Simulation summary

- zinc-blende GaAs, neutral vacancy on the Ga sublattice, 32-atom cell: DFT (r2SCAN) (remark: doubtful: the moment doesn't fit the electron count, so bands are partly filled on this k-mesh) net magnetic moment of the simulation cell (spin only) 1.889 μ_B, largest on-site spin moment 0.117 μ_B
- GaSe, neutral vacancy on the Se sublattice in a sheet, 36-atom cell: DFT-PBEsol thickness between the outermost atoms 5.088 angstrom, average nearest-neighbor outward relaxation at the defect site -0.291 angstrom, maximum host-atom displacement 0.349 angstrom